DFT results

We ran HSE06-D3(BJ)//r²SCAN+rVV10 with a CCSD(T) cluster correction on the etch step (*O)3Si(OH) + H2O(g) + H2O(g) → (*O)2Si(OH)2 + *OH + H2O(g) (H2O breaking the Si-O back bond, with a second H2O as the proton's relay) on amorphous SiO₂ with a surface OH density of 4.1 nm⁻² (scission of the 1.64 Å bond at the Si with starting Si-O bonds of 1.60, 1.63, 1.64 and 1.64 Å, in-plane cell area 1.45 nm²) (remark: not checked against measurements; one patch of a glass that a learned potential made; one site of one small amorphous model; the surface is metastable, as it has a lower form) and found that its co-adsorption energy of the two reactant molecules (negative if bound) is -1.29 eV, its relative energy of the separated products (separated reactants = 0) is -0.42 eV and its energy change on forming the adsorbed products from the separated reactants is -0.77 eV.
When the etch step (*Si)SiI3 + HF(g) + H2O(g) → *SiH + H2O(g) + SiI3F(g) (HF breaking the last Si-Si back bond, with H2O as the proton's relay) on Si(111), with one H on each top Si atom (1.15 nm² cell) is calculated with HSE06-D3(BJ)//r²SCAN+rVV10 with a ωB97M-V cluster correction (remark: not checked against measurements), the co-adsorption energy of the two reactant molecules (negative if bound) is -0.72 eV, the relative energy of the separated products (separated reactants = 0) is -0.64 eV, the energy change on forming the adsorbed products from the separated reactants is -1.30 eV and the desorption energy E_des of both gas-phase products is 0.67 eV.